First-principles data

crystal; case; functional; remark; log10 of the reaction rate constant k in s⁻¹ at 25 °C, starting from the molecular precursor state beside the bond
a-Al₂O₃; reaction Al-O + H2 → Al-H + H-O of one molecule with one Al-O bond, at one 1.83 Å bond picked for a low transition state and for a low product, with the attacked Al bonded to 5 O, and the leaving O to 3 Al at angles of 118° and 148° to the bond; transition-state theory on r2SCAN+rVV10; "not checked against measurements; a learned potential made the glass; other bonds change too; may be several orders of magnitude too high; the search is unsure in glasses with a metal; no tunnelling or back reaction"; 7.8